{"formula": "TiAl", "sg": "P-6m2", "case": "+3% biaxial strain in the (0001) plane, other dimensions held", "xc": "GGA-PBE", "lowest zone-center optical phonon frequency (negative if imaginary) [cm^-1]": 172.5}
{"formula": "CdHgS2", "sg": "P3m1", "case": "-1% uniaxial strain along [0001]", "xc": "Stillinger-Weber (force field)", "lowest zone-center optical phonon frequency (negative if imaginary) [cm^-1]": 74.67}
{"formula": "HP3-silicon disulfide", "xc": "r²SCAN", "lowest zone-center optical phonon frequency (negative if imaginary) [cm^-1]": 124.2, "ε∞ (isotropic average)": 4.848}
{"formula": "VSi2", "sg": "Fddd", "xc": "GGA-PBE", "lowest zone-center optical phonon frequency (negative if imaginary) [cm^-1]": 197.0}
{"formula": "rhombohedral SbAlNP", "sg": "R3m", "xc": "GGA-PBE", "lowest zone-center optical phonon frequency (negative if imaginary) [cm^-1]": 113.4}
{"formula": "HfTa3Si4", "sg": "Pmm2", "xc": "PET-MAD-S 1.6 (machine-learned potential)", "remark": "doubtful: it relaxed to a cell whose proportions differ from the given one's by over 8%", "lowest zone-center optical phonon frequency (negative if imaginary) [cm^-1]": -80.23}
{"formula": "Pb3CdSeTe3", "sg": "Pmmm", "case": "-1.2% uniaxial strain along [010]", "xc": "PET-OMat-S (machine-learned potential)", "lowest zone-center optical phonon frequency (negative if imaginary) [cm^-1]": -31.25}
{"formula": "CuPt-ordered InGaAs2", "sg": "R3m", "case": "-1.5% biaxial strain in the (0001) plane", "xc": "GGA-PBE", "lowest zone-center optical phonon frequency (negative if imaginary) [cm^-1]": 47.40}
{"formula": "trigonal magnesium mercury nitride (MgHg2N2)", "sg": "P-3m1", "xc": "PET-OMAD-S (machine-learned potential)", "lowest zone-center optical phonon frequency (negative if imaginary) [cm^-1]": 55.74}
{"formula": "monoclinic Lu2C2O7", "sg": "C2/m", "xc": "GGA-PBEsol", "lowest zone-center optical phonon frequency (negative if imaginary) [cm^-1]": -328.3}
{"formula": "LiC", "sg": "Immm", "case": "+4.5% biaxial strain in the (001) plane, other dimensions held", "xc": "PBE+D3(BJ)", "lowest zone-center optical phonon frequency (negative if imaginary) [cm^-1]": 279.7}
{"formula": "Mo2SeS3", "case": "2D sheet, -1.6% biaxial strain in its plane", "xc": "GFN1-xTB (tight binding)", "lowest zone-center optical phonon frequency (negative if imaginary) [cm^-1]": 110.6}
{"formula": "rutile hafnia", "xc": "GGA-PBEsol", "lowest zone-center optical phonon frequency (negative if imaginary) [cm^-1]": 96.33}
{"formula": "tetragonal HgSnSTe", "sg": "P4/mmm", "xc": "GGA-PBE", "lowest zone-center optical phonon frequency (negative if imaginary) [cm^-1]": -113.9}
{"formula": "ZrN", "sg": "P63/mmc", "xc": "GGA-PBEsol", "lowest zone-center optical phonon frequency (negative if imaginary) [cm^-1]": 189.6}
{"formula": "rhombohedral GeSi3", "sg": "R3m", "case": "+1.5% biaxial strain in the (0001) plane", "xc": "Tersoff (force field)", "lowest zone-center optical phonon frequency (negative if imaginary) [cm^-1]": 140.6}
{"formula": "tetragonal copper hafnium vanadium oxide (Cu2HfVO4)", "sg": "P4/mmm", "xc": "PET-OMat-S (machine-learned potential)", "lowest zone-center optical phonon frequency (negative if imaginary) [cm^-1]": -83.92}
{"formula": "NaZnP", "sg": "P63mc", "xc": "BLYP", "lowest zone-center optical phonon frequency (negative if imaginary) [cm^-1]": 28.54}
{"formula": "tetragonal scandium lutetium aluminum oxide (ScLuAl2O6)", "sg": "I-42m", "xc": "SevenNet-l3i5 (machine-learned potential)", "lowest zone-center optical phonon frequency (negative if imaginary) [cm^-1]": -253.1}
{"formula": "h-MgO", "sg": "P63/mmc", "case": "+2.25% uniaxial strain along [0001]", "xc": "GGA-PBE", "lowest zone-center optical phonon frequency (negative if imaginary) [cm^-1]": 270.5, "ε∞ (isotropic average)": 2.995, "measured": "unstrained MgO (Fm-3m): electronic permittivity 3.01 (295 K, from oscillator fit to reflectance, infrared reflectance)"}
{"formula": "orthorhombic GeSi5", "sg": "Imm2", "case": "at 4 GPa", "xc": "Tersoff (force field)", "lowest zone-center optical phonon frequency (negative if imaginary) [cm^-1]": 168.2}
{"formula": "Au3AsS3", "sg": "R3c", "case": "on the lattice of Ag3AsS3", "xc": "GGA-PBEsol", "lowest zone-center optical phonon frequency (negative if imaginary) [cm^-1]": 29.73, "ε∞ (isotropic average)": 12.16, "orientationally averaged refractive index in the long-wavelength limit": 3.488}
{"formula": "CuAu-ordered InGaSb2", "sg": "P-4m2", "case": "-2% uniaxial strain along [110]", "xc": "GGA-PBEsol", "lowest zone-center optical phonon frequency (negative if imaginary) [cm^-1]": 40.85}
{"formula": "hexagonal BP (boron phosphide)", "sg": "P-6m2", "xc": "LDA", "lowest zone-center optical phonon frequency (negative if imaginary) [cm^-1]": 54.16}